{"formula": "In5GaP4Sb2", "sg": "C222", "case": "+0.5% uniaxial strain along [010]", "xc": "HSE", "lowest zone-centre optic mode frequency (negative when imaginary) [cm⁻¹]": 49.16}
{"formula": "Ta₃NaCs₂O₉", "sg": "P3̄m1", "xc": "optB86b-vdW", "remark": "doubtful: it includes the strain energy of another functional's geometry", "E_form [eV/atom]": -2.70}
{"formula": "Al7P4SbAs2", "sg": "P1", "xc": "GGA-PBEsol", "calculated band gap Eg [eV]": 1.26}
{"formula": "SrCa2Zn", "sg": "P4/mmm", "xc": "r²SCAN+rVV10", "calculated band gap Eg [eV]": 0.00}
{"formula": "Ga₃AsSb₂", "sg": "P3m1", "xc": "GGA-PBEsol", "remark": "without LO-TO splitting", "ω_max(Γ) [cm⁻¹]": 248}
{"formula": "AgNi₂Co", "sg": "R3̄m", "xc": "r²SCAN", "lowest zone-centre optic mode frequency (negative when imaginary) [cm⁻¹]": 64.84}
{"formula": "FeNi7", "sg": "Fm-3m", "case": "on the lattice of FePd7", "xc": "r²SCAN", "average DOS within approximately ±0.2 eV of the Fermi level [states/eV per atom]": 1.165, "spin polarization near the Fermi level [%]": -67.72, "largest local spin magnetic moment μ_spin [μB]": 3.465}
{"formula": "wurtzite MgSe", "sg": "P63mc", "xc": "GGA-PBEsol", "remark": "without LO-TO splitting", "ω_max(Γ) [cm⁻¹]": 289}
{"formula": "LaCo2Ge2", "sg": "I4/mmm", "xc": "GGA-PBEsol", "remark": "without LO-TO splitting", "ω_max(Γ) [cm⁻¹]": 288}
{"formula": "ZrHfN₂O", "sg": "I4mm", "xc": "DFT-LDA", "remark": "doubtful", "electron effective mass m* [m_e]": 0.30}
{"formula": "WNbSe₂Te₂", "sg": "P3m1", "xc": "GGA-PBEsol", "average DOS within approximately ±0.2 eV of the Fermi level [states/eV per atom]": 0.553}
{"formula": "Al₂RbKSi₂", "sg": "P4mm", "xc": "GGA-PBEsol", "E_form [eV/atom]": -0.10}
{"formula": "Al₂Ru₃W", "sg": "P4/mmm", "case": "ε_biax = +2% in the (100) plane", "xc": "optB88-vdW", "lowest zone-centre optic mode frequency (negative when imaginary) [cm⁻¹]": 97.69}
{"formula": "CuKCs₂F₆ double perovskite", "case": "ε_biax = -1.6% in the (111) plane", "xc": "PBEsol+DMFT", "largest persistent d-electron local moment in the paramagnet [μB]": 1.793, "largest instantaneous d-electron local moment [μB]": 1.841}
{"formula": "SnAu₂MgSSe₃", "sg": "Cm", "xc": "GGA-PBEsol", "remark": "without LO-TO splitting", "ω_max(Γ) [cm⁻¹]": 331}
{"formula": "Co₂EuP₂", "sg": "I4/mmm", "xc": "PBEsol+SOC", "net spin moment [μB per atom]": 1.57}
{"formula": "MgO", "sg": "P4₂/mnm", "expt.": "MgO (Fm-3m): band gap = 7.6 eV", "xc": "GGA-PBEsol", "calculated lowest direct band-gap energy E_dir [eV]": 3.381}
{"formula": "ordered SrSe₀.₇₅Te₀.₂₅", "sg": "I4/mmm", "xc": "optB88-vdW", "remark": "doubtful: it includes the strain energy of another functional's geometry", "E_form [eV/atom]": -2.07}
{"formula": "Mn₃Ir₃CrV", "sg": "P6̄m2", "case": "uniaxial [112̄0] strain of +2%, laterally clamped", "xc": "GGA-PBEsol", "remark": "doubtful: the cells may be in different spin or electronic states, so their differences needn't come from the stated change", "shortest Cr nearest-neighbour distance [angstrom]": 2.516}
{"formula": "InAlP2", "sg": "P-4m2", "case": "-1.5% biaxial strain in the (100) plane", "xc": "GGA-PBEsol", "energy difference ΔE with respect to the unstrained lattice [meV/atom]": 4.758, "half-trace of the in-plane stress tensor (compression negative) [GPa]": -2.242}
{"formula": "TiHf₂SSe₅", "sg": "Cm", "case": "at 3 GPa", "xc": "optB88-vdW", "average DOS within approximately ±0.2 eV of the Fermi level [states/eV per atom]": 0.135}
{"formula": "Al₄ScP₅", "sg": "I4̄", "xc": "HSE", "atomic volume [Å³ per atom]": 21.6}
{"formula": "ZrLaBa₂O₆", "sg": "C2/m", "xc": "r²SCAN", "remark": "without LO-TO splitting", "ω_max(Γ) [cm⁻¹]": 679}
{"formula": "Sc3Co2Ga", "sg": "P4/mmm", "case": "-2.4% uniaxial strain along [001]", "xc": "optB86b-vdW", "average DOS within approximately ±0.2 eV of the Fermi level [states/eV per atom]": 0.510, "spin polarization near the Fermi level [%]": 26.09, "largest local spin magnetic moment μ_spin [μB]": 0.634}